First-principles data

With r2SCAN, we obtain for a sulfur substitutional on oxygen (SO) (5-fold site) in Sr$_2$CrNbO$_6$ in C2/m, No. 12 (1 out of 18) (remark: not the ground state) a substitutional energy of 4.2 eV.

With LDA, we obtain for the (10$\bar{1}$0) surface plane of MgScNi in P$\bar{6}$2m, No. 189 (18.2 Å thick film) a calculated bandgap energy of 0.0 eV.

Calculations on the (10$\bar{1}$1) surface plane of Nb$_6$Ni$_7$ in R$\bar{3}$m, No. 166 (4.1 Å thick film) with PBEsol yield a workfunction of 4.2 eV.

With r2SCAN, we obtain for an yttrium substitutional on niobium (YNb) in cation-ordered rock-salt Li$_3$NbO$_4$ (1 out of 4) a substitutional energy of 5.0 eV.

Calculations on a selenium substitutional on iodine (SeI) in AgFeI$_4$ in I$\bar{4}$, No. 82 (with 25% selenium) with r2SCANh (remark: not the ground state) yield a total spin magnetic moment of the cell of 4 Bohr magnetons and a highest spin magnetic moment among all atomic sites of 3.609 Bohr magnetons.

With PBEsol, we obtain for the (110) surface plane of TiTaMoAl in P4mm, No. 99 (6.9 Å thick film) an E$_{surf}$ of 2.4 J m-2.

With r2SCAN, we obtain for a neutral missing tin atom (VSn) (10-fold site) in BaSn$_4$Sb$_2$ in R$\bar{3}$m, No. 166 (supercell size: 28 atoms, reference: pure elements) (remark: doubtful) a formation enthalpy of -0.4 eV.

With r2SCAN, we obtain for the (100) surface of Cr3NAs in I4/mcm (5.3 Å film) (remark: doubtful: the cells may be in different spin or electronic states, so their differences needn't come from the stated change) an E$_{surf}$ of 0.5 J m-2.

With HSE06, we obtain for a neutral palladium antisite on the silver site (PdAg) in NbPd$_9$Ag$_2$ in P4/mmm, No. 123 (calculated in a cell of 24 atoms) a density of states within about 0.4 eV of the Fermi energy of 0.546 states/eV per atom.

With HISS, we obtain for a vanadium substitutional on hafnium (site 2 of 2) in Hf$_2$ZrTi$_3$N$_6$ in P3m1, No. 156 (1 out of 8) (remark: doubtful: the average over energy may be far from the value at the Fermi level itself, and can even change the other way) a density of states within about 0.4 eV of the Fermi energy of 0.229 states/eV per atom.

Calculations on the (010) surface plane of ordered Sn$_{0.4}$Ge$_{0.6}$Te in Cm, No. 8 (4.3 Å thick film) with HISS yield a calculated min. direct gap of 1.027 eV.

Calculations on S substituting for C in rhombohedral graphite (C) in R-3m (1 in 50) with rMS-RPBEl (remark: doubtful: it includes the strain energy of another functional's geometry) yield a substitutional energy of 4.0 eV.

With r2SCAN, we obtain for Cd substituting for Al in In3Al2P5 in C2/m (1 in 6) a lattice parameter a of 12.54 Å, a cell parameter along the b axis of 3.784 Å, a c-axis lattice parameter of 9.290 Å, a mean distance between the dopant and its 6 nearest neighbours of 2.739 Å and a change in cell volume per atom of 1.425 %.

With SCAN+rVV10, we obtain for a sheet of HfTiS4 in C2/m (4 layers) a valence band maximum below the vacuum level of 6.4 eV.

Calculations on Ca2Sc3InO8 in Cm with PBEsol (remark: doubtful) yield a m$_h$* (harmonic average over directions) of 1.379 mₑ.

Calculations on the (110) surface plane of L21 ThAu$_2$In (10.0 Å thick film) with r2SCAN+SOC yield a workfunction of 4.0 eV.

With MACE-MPA-0 (machine-learned potential), we obtain for P substituting for N (next to 4 Al) in Sc2Al3N5 in Imm2 (1 in 25) a substitutional energy of 2.4 eV.

Calculations on CuGaTeS in Cc, No. 9 with PBEsol yield a volume of 22 Å³/atom.

With HSE12s, we obtain for ZrPd$_8$ in Immm, No. 71 a density of states within about 0.4 eV of the Fermi energy of 0.559 states/eV per atom.

With LC-ωPBE, we obtain for a fluorine substitutional on oxygen (F$_\text{O}$) (4-fold site) in KVS$_2$O$_8$ in R$\bar{3}$, No. 148 (1 out of 32) (remark: doubtful) a calculated largest gap near E$_F$ of 4.370 eV.

Calculations on Mg$_2$GeSe$_4$ in I$\bar{4}$2m, No. 121 with PET-OMat-S (machine-learned potential) yield a bulk modulus B$_0$ of 26 GPa.

Calculations on an indium substitutional on iridium (InIr) (site 1 of 3) in La$_2$Ir$_4$NiGe$_3$ in P$\bar{4}$m2, No. 115 (1 out of 12) with HSE06 yield a substitutional energy of 2.2 eV.

Calculations on the (110) surface plane of ordered RbCl$_{0.8}$I$_{0.2}$ in C2/m, No. 12 (13.4 Å thick film) with PBEsol yield an E$_{surf}$ of 0.3 J m-2.

Calculations on a neutral missing tungsten atom (VW) (site 3 of 3) in ordered W$_{0.75}$Mo$_{0.25}$O$_2$ in Cm, No. 8 (calculated in a cell of 36 atoms) with r2SCAN yield a density of states within about 0.4 eV of the Fermi energy of 0.131 states/eV per atom.